Simulation summary

Ag on In's site in bixbyite In2O3 (space group Ia-3) (on the In site with 6 O neighbours at a mean 2.19 Å, net spin 0 μB at charge 0 and 1 μB at charge -1) was studied in HISS (remark: this method missed its lab check), where its (0/1−) CTL above the VBM equals 2.15 eV and its (0/1−) CTL below the CBM equals 1.40 eV.

The recoil ejection of N from the surface of free monolayer of h-BN (θ = 25° from the outward normal, φ random over open azimuths, highest atom N with 3 N-B surface bonds, 4.06 nm² cell, T = 0 K) was studied in r2SCAN molecular dynamics (remark: not checked against measurements), where its residual outward E_k of escaped N (est., E_recoil = 20.71 eV) equals 1.41 eV.

An O atom (bonded to 4 Zn; 2.72 Å from the defect) at interstitial H (charge -1; as a hydroxyl; nearest metals Zn at 2.3 Å, Zn at 2.3 Å, Zn at 2.4 Å, Zn at 2.6 Å and Zn at 2.9 Å) in amorphous gallium zinc oxide with an atomic Ga:Zn ratio of 1:5 was studied in HSE06 on r2SCAN geometries (remark: such values missed their lab check; a learned potential made the glass; it may ionize in a larger cell; metals trap two of the electrons, and in HSE06 such forms are almost never as stable as charge +1; includes a lasting rearrangement of the glass; the sign means little, as η is near 1), where its ¹⁷O quadrupolar coupling constant C_Q equals 1.93 MHz.

the gas-phase dissociation W(CO)5(NMe3)⁺ → W(CO)5⁺ + NMe3 was studied in ωB97M-V//ωB97X-D3(BJ) (remark: not checked against measurements; far from the other functionals), where its ΔE of dissociation at 0 K equals 2.41 eV.

Within harmonic transition-state theory on rev-vdW-DF2, the reaction Ti(CH3)Cl3* → TiCl3* + CH3* on Al-terminated Al3Ti(110) precovered with 3.6 CH3CH(CH2)CH3 per nm² (1.4 nm² cell) (remark: this method missed its lab check on clean surfaces' barriers; the barrier may be too high, as the path starts above the reactants' lowest state; the layer rearranges into a higher form than its reference, and a lower one may exist; a lower path may have been missed; DFT didn't follow the whole path; may be too fast, as any rise to the separated fragments isn't counted) is found to have a base-10 logarithm of the forward reaction rate constant in s⁻¹ at 200 °C of -0.9, a base-10 logarithm of the forward reaction rate constant in s⁻¹ at 300 °C of 1.2, a base-10 logarithm of the forward reaction rate constant in s⁻¹ at 400 °C of 2.6 and a log₁₀ of the reaction probability per gas-surface collision at 300 °C, without blocking by the layer of -10.7.

the gas-phase silylation RuCl4 + SiH2Cl2 → Ru(SiHCl2)Cl3 + HCl was studied in transition-state theory with Eckart tunneling on PW6B95-D3(BJ)//ωB97X-D3(BJ) (remark: not checked against measurements; a ground state's spin is unsure; part of the path wasn't followed, so the barrier may be higher; needs a change of spin, so may be far slower; a path in another spin may be far faster), where its log10(k_∞/cm³ molecule⁻¹ s⁻¹) at 100 °C on the singlet surface equals -25.7, its log10(k_∞/cm³ molecule⁻¹ s⁻¹) at 200 °C on the singlet surface equals -23.3, its log10(k_∞/cm³ molecule⁻¹ s⁻¹) at 300 °C on the singlet surface equals -21.7 and its log10(k_∞/cm³ molecule⁻¹ s⁻¹) at 400 °C on the singlet surface equals -20.5.

the vapor-phase conversion of MoO2F2 and SiH2I2 into MoO2FI and SiH2FI by exchange of ligands was studied in transition-state theory with Eckart tunneling on ωB97M-V//ωB97X-D3(BJ) (remark: not checked against measurements), where its log10 of the bimolecular rate constant in cm³/(molecule·s) at 100 °C (high-pressure limit) equals -21.2, its log10 of the bimolecular rate constant in cm³/(molecule·s) at 200 °C (high-pressure limit) equals -19.9, its log10 of the bimolecular rate constant in cm³/(molecule·s) at 300 °C (high-pressure limit) equals -19.1 and its log10 of the bimolecular rate constant in cm³/(molecule·s) at 400 °C (high-pressure limit) equals -18.4.

An O_N-Vac_N pair in β-silicon nitride (on N bonded to 3 Si at 1.73 Å on average and N bonded to 3 Si at 1.74 Å on average, magnetization 0 μB per cell at charge -2 and 1 μB per cell at charge -3) was studied in DD-r2SCAN + one-dimensional multiphonon theory with HSE06 coupling (remark: the repulsion is overstated; such values missed their lab check badly, and real capture can be far faster), where its direct non-radiative multiphonon capture cross-section for electrons at 300 K, defect initially in charge state -2 equals 5.6e-21 cm².

gaseous WOCl4(AsH3) (name: (arsine)tetrachlorooxotungsten) was studied in binary-encounter-Bethe (BEB) theory on G0W0 levels//ωB97X-D3(BJ) (remark: not checked against measurements), where its maximum total electron ionization cross section σ_max equals 24.8 Å² and its peak position of the electron-impact ionization cross section equals 70 eV.

Within GGA-PBEsol, an ordered alloy with Te on 1 of 16 Si sites in Si (space group Fd-3m) (neutral Si15Te cell of symmetry R3m, in shear on (111) along [11-2], other stresses relaxed) (remark: not checked against measurements; another distortion may set in much earlier; the structure may change to another form before the highest stress; the cell distorts with no load, and only one orientation of that was followed; a metastable form, as the cell has a lower one with no load; earlier instabilities weren't tested; the guest probably rearranges at a first, lower peak) is found to have an ideal shear strength (a later, higher peak of the true stress) of 4.93 GPa.

Within LAK on r2SCAN geometries, an O atom (bonded to 4 Zn; to 1 In and 3 Zn without the defect; 2.17 Å from the defect) at an O vacancy (charge +2; the missing O was bonded to 1 In and 3 Zn; nearest metals Zn at 1.9 Å, Zn at 2.1 Å, In at 2.5 Å, Zn at 2.6 Å and Zn at 3.1 Å) in amorphous In-Ga-Zn oxide (In:Ga:Zn = 2:1:3) (remark: such values missed their lab check; a learned potential made the glass) is found to have a ¹⁷O quadrupolar coupling constant C_Q of 3.02 MHz.

The recoil ejection of Hf from the surface of reconstructed bare monoclinic HfO2(001) with 2.8 nm⁻² of O sites then each taken by 2 Cl (outward normal recoil of Hf (4 Hf-O, 2 Hf-Cl surface bonds, depth 3.39 Å below the top atom), cell area 1.06 nm², 0 K) was studied in r2SCAN molecular dynamics (remark: not checked against measurements; may be off, as the trajectory didn't conserve energy well), where its estimated outward kinetic energy E_k retained by HfCl2O after ejection by a recoil of 15.22 eV equals 0.13 eV.